According to r2SCAN ΔSCF, the F–vacancy complex (F(O)–V(O)) in beta-Ga2O3 (charge +1, on the O site with 3 Ga at 1.84 to 1.94 Å, atom: O with 4 Ga at 1.89 to 2.06 Å, 2.6 Å from the defect) (remark: such values missed their lab check) has a core-level O 1s binding-energy shift (relative to the same site in the perfect crystal) of 0.57 eV, a core-level O 1s binding-energy shift (relative to the mean over O's sites in the perfect crystal) of 0.67 eV, an initial-state part of the O 1s shift (relative to the same site in the perfect crystal) of 0.58 eV and a final-state (screening) part of the O 1s shift (relative to the same site in the perfect crystal) of -0.01 eV.
According to DFT-r2SCAN, an O atom (bonded to 1 Ga and 2 Zn; 1.63 Å from the defect) at interstitial H (charge -1; as a hydroxyl; nearest metals Ga at 2.4 Å, Zn at 2.5 Å, Zn at 2.5 Å, Zn at 2.6 Å and Zn at 3.0 Å) in non-crystalline Ga-Zn oxide of metal composition Ga:Zn = 1:2 (remark: not checked against measurements; a learned potential made the glass; it may ionize in a larger cell; metals trap two of the electrons, and in HSE06 such forms are almost never as stable as charge +1; without the cell's charged background, about 0.2 eV higher per unit of positive charge; with the core hole its sign may differ) has an initial-state O 1s binding-energy shift (relative to its element's mean in the defect-free film) of -0.26 eV and an initial-state O 1s binding-energy shift (relative to the same atom without the defect) of 0.13 eV.
At the B2GP-PLYP-D3(BJ)//ωB97X-D3(BJ) level, the gas-phase dissociative ionization e⁻ + SnF2(OH) → SnF(OH) + F⁺ + 2 e⁻ (remark: not checked against measurements) shows a thermochemical threshold energy at 0 K of 19.96 eV.
According to scalar-relativistic r2SCAN, an isolated system of one neutral copper atom and one neutral iridium atom (lowest-energy spin-unrestricted solution found) has a net number of unpaired spins (0.35 Å apart) of 0.00, a net number of unpaired spins (0.4 Å apart) of 0.00, a net number of unpaired spins (0.45 Å apart) of 0.00, a net number of unpaired spins (0.5 Å apart) of 0.00, a net number of unpaired spins (0.6 Å apart) of 0.00 and a net number of unpaired spins (0.7 Å apart) of 0.00.